DFT results

formula & symmetry & system & method & remark & result \\
\hline
In2TeSe & P3m1 & - & PBEsol+D3 & doubtful: it includes the strain energy of another functional's geometry & heat of formation -0.37 eV atom⁻¹ \\
trigonal ordered Cd$_{0.5}$Zn$_{0.5}$Te & P3m1, no. 156 & neutral Cd$_\text{Zn}$, 36-atom host supercell & HSE06@PBE & - & computed maximum bandgap in the neighbourhood of the Fermi energy 1.571 eV; computed energy separation between the highest filled and lowest empty states 1.571 eV \\
InGa2SbAs2 & P3m1 & (11-20) surface, 4.3 Å film & PBE & - & ionisation energy 5.07 eV \\
(110) tetragonal ordered Sc$_{0.8}$In$_{0.2}$N surface & I4/mmm, no. 139 & thickness t = 6.8 Å & PBE & - & surface energy 1.05 J/m^2 \\